MACE-MPA-0 (machine-learned potential) gives RbTl3La2In2O8 (#12) (remark: doubtful: the cell and its end members may not have kept one structure) an excess enthalpy over a mechanical mixture of P2/m Rb2LaInO4 and P2/m Tl2LaInO4 of 5.522 meV/atom.